According to r²SCAN+rVV10, B1 barium monoxide has a density of 6.06 g/cm^3, an energy above the lowest-energy combination of other phases of -513 meV atom⁻¹ and an E_coh of 5.37 eV per atom. In the lab, it shows a density of 6.09 g/cm³ (halite, calculated from molar volume) and a cohesive energy of 5.15 eV per atom (from formation heats).